Simulation summary

tantalum niobium vanadium nitride TaNbVN3 (P3m1) by r2SCAN => lattice constant a 2.891 Å, lattice constant c 8.406 Å
yttrium iridium telluride Y4IrTe3 (Cmmm) by r2SCAN => lattice constant a 8.846 Å, lattice constant b 12.31 Å, lattice constant c 4.217 Å
CaPd2Ag4 (I4/mmm) by r2SCAN => lattice constant a 6.916 Å, lattice constant c 5.413 Å
calcium copper phosphide CaCu4P2 (R-3m), Si_P defect, 1 out of 8 by r2SCAN => lattice constant a 3.996 Å, lattice constant c 22.51 Å, mean distance from the doped site to its 4 nearest neighbours 2.367 Å, change in volume per atom 0.701 %
zirconium germanide Zr2Ge (I4/mcm) by r2SCAN => lattice constant a 6.675 Å, lattice constant c 5.393 Å, density 7.051 g/cm³, mean distance to the nearest neighbour 2.805 Å, shortest distance between two atoms 2.696 Å
cadmium tin zinc oxide CdSn3Zn2O6 (Pm), S_O defect (site 3 of 6), 1 out of 12 by r2SCAN+D3(BJ) (remark: doubtful: a label or description may not fit the structure that was computed) => lattice constant a 6.330 Å, lattice constant b 3.431 Å, lattice constant c 9.790 Å, mean distance from the doped site to its 4 nearest neighbours 2.432 Å
CuY6Se3S2 (C2/m), N_S defect, 1 out of 8 by r2SCAN => lattice constant a 6.908 Å, lattice constant b 11.96 Å, lattice constant c 6.991 Å, mean distance from the doped site to its 6 nearest neighbours 2.554 Å, change in volume per atom -1.412 %
Al2In2PAs3 (P-4m2), Si_P defect, 1 out of 4 by r2SCAN => lattice constant a 4.113 Å, lattice constant c 11.83 Å, mean distance from the doped site to its 4 nearest neighbours 2.565 Å, change in volume per atom 0.460 %
Cr2Mn intermetallic (P-3m1) by r2SCAN => lattice constant a 3.957 Å, lattice constant c 2.444 Å, density 7.965 g/cm³, mean distance to the nearest neighbour 2.420 Å, shortest distance between two atoms 2.415 Å
Hf2Fe3Sn (P63/mmc) by r2SCAN => lattice constant a 5.109 Å, lattice constant c 8.474 Å
pyrochlore In2Si2O7, Pt_Si defect, 1 out of 8 by r2SCAN => lattice constant a 9.526 Å, mean distance from the doped site to its 6 nearest neighbours 1.989 Å, change in volume per atom 2.648 %
Ir3Zn7 intermetallic (P-1), Al_Zn defect (site 4 of 4), 1 out of 21 by r2SCAN => lattice constant a 3.850 Å, lattice constant b 5.296 Å, lattice constant c 7.088 Å, mean distance from the doped site to its 12 nearest neighbours 2.683 Å, change in volume per atom 0.307 %
MgIn2GeN4 (I-42m) by r2SCAN => lattice constant a 4.839 Å, lattice constant c 9.291 Å
Sn3Si5Ge8 (Pm), Ga_Sn defect (site 1 of 3), 1 out of 6 by r2SCAN => lattice constant a 7.013 Å, lattice constant b 4.034 Å, lattice constant c 13.52 Å, mean distance from the doped site to its 4 nearest neighbours 2.447 Å, change in volume per atom -1.620 %
In6N5As (P3m1) by r2SCAN => lattice constant a 3.642 Å, lattice constant c 18.13 Å
indium gallium phosphide In3Ga5P8 (Cm) by r2SCAN => lattice constant a 6.879 Å, lattice constant b 3.972 Å, lattice constant c 26.18 Å
LTO CuLa2O4, P_O defect (6-fold site), 1 out of 16 by r2SCAN => lattice constant a 5.106 Å, lattice constant b 13.41 Å, lattice constant c 5.986 Å, mean distance from the doped site to its 2 nearest neighbours 1.960 Å, change in volume per atom 7.508 %
Cd3Zn2S4Te (Imm2) by r2SCAN => lattice constant a 4.091 Å, lattice constant b 4.131 Å, lattice constant c 29.20 Å
hafnium nickel aluminum antimonide Hf2Ni2AlSb (Fdd2), Zr_Hf defect, 1 out of 8 by r2SCAN => lattice constant a 8.467 Å, lattice constant b 8.475 Å, lattice constant c 11.97 Å, mean distance from the doped site to its 10 nearest neighbours 2.844 Å, change in volume per atom 0.251 %
titanium rhodium silicide TiRhSi (Pnma) by r2SCAN => lattice constant a 6.256 Å, lattice constant b 3.805 Å, lattice constant c 7.222 Å, density 6.911 g/cm³, mean distance to the nearest neighbour 2.478 Å, shortest distance between two atoms 2.377 Å
Ta2Pd9Ni intermetallic (P4/mmm) by r2SCAN => lattice constant a 3.911 Å, lattice constant c 11.63 Å
Al5GaAs4Sb2 (P2), Se_As defect (site 3 of 3), 6.25% Se doping by r2SCAN => lattice constant a 5.854 Å, lattice constant b 5.850 Å, lattice constant c 9.214 Å, mean distance from the doped site to its 4 nearest neighbours 2.578 Å, change in volume per atom 0.250 %
VRuCoGa intermetallic (P4mm) by r2SCAN => lattice constant a 2.973 Å, lattice constant c 5.738 Å
TiO2(B) (C2/m), As substituting for O (site 2 of 4), 1 in 24 by HSE06 => lattice constant a 12.11 Å, lattice constant b 3.710 Å, lattice constant c 6.701 Å, change in volume per atom 1.795 %